DFT results

- Gd-Ta co-doped m-ZrO2 (P21/c), 3.12 cat% Gd and 3.12 cat% Ta, σ = 0, single SQS configuration, Zr30GdTaO64: LDA (remark: not checked against measurements) mean optical permittivity 5.31